| Formula | Symmetry | System | Functional | Net magnetic moment [μB per atom] |
|---|---|---|---|---|
| L12 MnPt<sub>3</sub> | Pm-3m, no. 221 | (311) slab, 5.8 Å thick | PBEsol+SOC | 1.09 |